At the transition-state theory on r²SCAN+rVV10 level, HfCl4 adsorbed on a full inhibitor layer of 1,2,4-triazole (bound by triazole + OH* → C2H2N3* + H2O; 3.4 per nm²) on amorphous SiO2 surface bearing 4.1 OH groups per nm² (lateral cell area: 1.45 nm²) (remark: not checked against measurements; one patch of a glass that a learned potential made; the slab has a lower form; with estimated vibrations) shows a molecular desorption activation energy from the local Arrhenius slope at 250 °C of 1.59 eV, a log10 of the attempt frequency for molecular desorption in s⁻¹ at 250 °C of 18.0, a log10 of the molecular desorption rate constant in s⁻¹ at 150 °C of -1.0, a log10 of the molecular desorption rate constant in s⁻¹ at 250 °C of 2.6 and a log10 of the molecular desorption rate constant in s⁻¹ at 350 °C of 5.1.